Simulation summary

Within LC-ωPBE-D3(BJ)/SMD//B3LYP-D4, breaking of the Si–N bond in the SiCN model compound Si(CH3)2(NH2)-NHSiH3 by HF combined with HCl under aqueous conditions (3 further explicit waters, etchant at 1 mol/L, its parts already together, associative path) (remark: this method missed its lab check) is found to have a Gibbs energy change ΔG for forming the prereaction complex from the separated reactants at 25 °C of -45.9 kJ/mol, a ΔG‡(TS1) relative to separated reactants (Si–F formation + 3 H transfers, 25 °C) of -9.3 kJ/mol, a relative Gibbs energy of intermediate 1 (adduct, 25 °C, separated reactants = 0) of -36.3 kJ/mol, a ΔG(IM2) relative to isolated reactants (adduct, T = 25 °C) of -74.5 kJ/mol and a G_rel of the product complex (25 °C, reference: infinitely separated reactants) of -96.6 kJ/mol.

Within ωB97M-V/C-PCM//B3LYP-D4, the aqueous cleavage of the Ga-O bond of Ga(OH)2(H2O)-OZn(OH)(H2O)2 (a cluster model of an oxide of In, Ga, Zn or Sn, such as IGZO or ITO) by acid hydrolysis with H3O⁺ (3 further explicit waters, etchant at 1 mol/L, hydrolysis) (remark: this method missed its lab check; includes the metal's uptake of water; the metal may hold too few waters; forms with a further bridge, which can be much lower, were left out) is found to have a Gibbs energy change ΔG for forming the prereaction complex from the separated reactants at 25 °C of -69.9 kJ/mol, a Gibbs free energy of the TS relative to separated reactants, Ga-O formation with Ga-O cleavage and H transfer, at 25 °C of -11.5 kJ/mol and a G_rel of the product complex (25 °C, reference: infinitely separated reactants) of -59.9 kJ/mol.

Within ωB97M-V/C-PCM//B3LYP-D4, Ga–N bond scission in Ga(OH)2(H2O)-NH2, a molecular model of GaN, via acidic hydrolysis with H3O⁺ in water (3 further explicit waters, etchant at 1 mol/L, hydrolysis) (remark: this method missed its lab check; includes the metal's uptake of water; the metal may hold too few waters) is found to have a Gibbs energy change ΔG for forming the prereaction complex from the separated reactants at 25 °C of -19.2 kJ/mol.

Within ωB97M-V/C-PCM//B3LYP-D4, the aqueous cleavage of the Si-F bond of Si(SiH3)3-F (a cluster model of silicon after a halogen's etch) by acid hydrolysis with H3O⁺ (2 further explicit waters, etchant at 1 mol/L, direct path with no adduct) (remark: this method missed its lab check; probably too high, as the hydronium must stay beside the bond) is found to have a Gibbs energy change ΔG for forming the prereaction complex from the separated reactants at 25 °C of 38.3 kJ/mol, a free-energy barrier from the separated reactants for Si–O bond formation and Si–F bond cleavage with hydrogen transfer at 25 °C of 82.1 kJ/mol and a G_rel of the product complex (25 °C, reference: infinitely separated reactants) of 79.3 kJ/mol.